First-principles data

compound	space group	system	functional	result
rhombohedral ordered PbS<sub>0.5</sub>Se<sub>0.5</sub>	R-3m, no. 166	+2.4% biaxial strain parallel to (10-10), zero out-of-plane strain	PBE	strain energy 11.59 meV atom⁻¹; average in-plane stress (σ<sub>xx</sub> + σ<sub>yy</sub>)/2 (tensile > 0) 2.539 GPa
MgLaScO4	I4mm	-	r2SCAN	cell parameter a 3.809 angstrom; c lattice constant 11.83 angstrom; ρ 5.265 g/cm^3; avg. NN distance r<sub>NN</sub> 1.981 angstrom
kyanite (Al<sub>2</sub>SiO<sub>5</sub>)	-	+3% uniaxial deformation along [001], cell otherwise fixed	PBEsol	electron effective mass m* 0.39 m_0
trigonal ordered Sc<sub>0.5</sub>In<sub>0.5</sub>N	P-3m1, no. 164	-	PBE	ρ 6.350 g/cm^3; avg. NN distance r<sub>NN</sub> 2.297 angstrom; cell parameter a 3.268 angstrom; c lattice constant 15.93 angstrom; In-site bond length averaged over the 6 nearest neighbours 2.336 angstrom